r²SCAN+rVV10 run on NaAl3Ge (space group P4/nmm) finished: Wulff-averaged surface energy = 0.62 J/m2, area fraction of the dominant facet family in the Wulff shape = 47 %, Wulff shape flatness = 2.24, degree of elongation of the equilibrium particle shape = 1, equilibrium crystal shape (ECS) sphericity Ψ = 0.85, E_form (5 nm NP) = -0.002 eV atom⁻¹
r2SCAN run on Cs2NiSb2 (space group #63) finished: Wulff-averaged surface energy = 0.23 J/m2, area fraction of the dominant facet family in the Wulff shape = 45 %, Wulff shape flatness = 1.06, degree of elongation of the equilibrium particle shape = 2.82, equilibrium crystal shape (ECS) sphericity Ψ = 0.81, E_form (5 nm NP) = -0.387 eV atom⁻¹